MgAl$_{2}$GeO$_{6}$ (space group R3) | G0W0 from r2SCAN | offset of the lowest direct bandgap above the fundamental bandgap in one-shot GW before excitonic corrections: 0.04 eV